Calculated properties

crystal & space group & theory & formation energy [eV/atom] \\
\hline
C16 Zr$_{2}$Fe & - & DFT (PBE) & -0.15 \\
Pd$_{3}$Sb (palladium antimonide) & Fm$\bar{3}$m & DFT (r2SCAN) & -0.37 \\